Within HSE06+D3, HgZn4Se5 (R3m, no. 160) is found to have a computed lowest direct bandgap of 1.33 eV, a computed SOC-corrected band gap of 1.20 eV, a mass density of 6.11 g/cm³ and an energy above the convex hull of competing phases of 18 meV/atom.
Ag2HgGeSe2S2 (Pmn21) was studied in HSE06, where its computed lowest direct bandgap equals 1.04 eV, its computed SOC-corrected band gap equals 1.02 eV, its mass density equals 5.88 g/cm³ and its energy above the convex hull of competing phases equals -4 meV/atom.
Gd2HgO4 (P-3m1, no. 164) was studied in HSE06, where its computed lowest direct bandgap equals 3.84 eV and its computed SOC-corrected band gap equals 3.62 eV.
dolomite calcium magnesium carbonate was studied in HSE06, where its computed lowest direct bandgap equals 7.69 eV.
Hg2CdZnS4 (I-42m, no. 121) was studied in HSE06, where its computed lowest direct bandgap equals 1.40 eV.
TlHoTe2 (R-3m, no. 166) was studied in HSE06 (remark: 4f levels left out), where its computed lowest direct bandgap equals 1.97 eV.
Within HSE06, Sr3CdO4 (Pm-3m, no. 221) is found to have a computed lowest direct bandgap of 2.13 eV.
Within HSE06, CrTe8Se7O32 (P1, no. 1) is found to have a computed lowest direct bandgap of 3.36 eV.
NaHoTe2 (R-3m, no. 166) was studied in HSE06 (remark: 4f levels left out), where its computed lowest direct bandgap equals 3.02 eV and its computed SOC-corrected band gap equals 1.48 eV.
iseite (Mn2Mo3O8) was studied in HSE06, where its computed lowest direct bandgap equals 2.68 eV and its mass density equals 5.89 g/cm³. Experiment gives it a density of 5.85 g/cm³ (X-ray lattice constants).
Within HSE06, ThTaN3 (Pnma, no. 62) is found to have a computed lowest direct bandgap of 1.53 eV and a computed SOC-corrected band gap of 1.43 eV.
Within HSE06, Ba2CdS3 (Pnma, no. 62) is found to have a computed lowest direct bandgap of 3.16 eV.
Ca4N2S (Cmcm, no. 63) was studied in r²SCAN, where its computed lowest direct bandgap equals 1.53 eV.
Cs3Mg2F7 (I4/mmm, no. 139) was studied in HSE06, where its computed lowest direct bandgap equals 8.72 eV.
Within HSE06, Ba3Si6O9N4 (P3, no. 143) is found to have a computed lowest direct bandgap of 6.33 eV and a computed SOC-corrected band gap of 6.05 eV.
Within HSE06, Te2O5 (P21) is found to have a computed lowest direct bandgap of 3.42 eV.
rubidium hydrosulfide (RbSH) (I4/m, no. 87) was studied in HSE06, where its computed lowest direct bandgap equals 4.61 eV and its computed SOC-corrected band gap equals 4.61 eV.
Within HSE06, MgHg4Te5 (I-4, no. 82) is found to have a computed lowest direct bandgap of 0.58 eV and a computed SOC-corrected band gap of 0.28 eV.
Within HSE06, Cu2MgSiSe3S (Cm, no. 8) is found to have a computed lowest direct bandgap of 2.27 eV.
Within HSE06, Cs2Bi4Se7 (P21/m, no. 11) is found to have a computed lowest direct bandgap of 1.25 eV.
Hf3SnO8 (I-42m, no. 121) was studied in HSE06, where its computed lowest direct bandgap equals 5.60 eV.
MgBe2P2 (P-3m1, no. 164) was studied in HSE06, where its computed lowest direct bandgap equals 3.52 eV, its mass density equals 2.44 g/cm³ and its energy above the convex hull of competing phases equals -86 meV/atom.
Ba2LuAuO4 (P4/mmm) was studied in HSE06, where its computed lowest direct bandgap equals 3.04 eV and its computed SOC-corrected band gap equals 2.66 eV.
Ca3UO6 (P21/c) was studied in HSE06, where its computed lowest direct bandgap equals 4.11 eV.